DFT results

1. AlIn4PAs4 (No. 44): r2SCAN bulk modulus B0 63 GPa
2. La4In3 (R-3): r2SCAN bulk modulus B0 44 GPa
3. Ba3NdZn4 (P4/mmm): SevenNet-0 (machine-learned potential) bulk modulus B0 24 GPa
4. TiPdPb (F-43m): LDA bulk modulus B0 133 GPa